Simulation summary

baddeleyite-type HfO2, Y(Hf)–N(O) center by r²SCAN -> transition level ε(4+/3+) measured from the VBM -0.01 eV
SrAl2S4 (space group Fddd), Si on Al's site, site 32h at 0.12 0.26 0.75 by DD-RSH-CAM (remark: further charges may be stable) -> transition level ε(+/-) measured from the VBM 4.12 eV, transition level ε(+/-) measured down from the CBM 1.60 eV, transition level ε(-/3-) measured from the VBM 5.32 eV, transition level ε(-/3-) measured down from the CBM 0.40 eV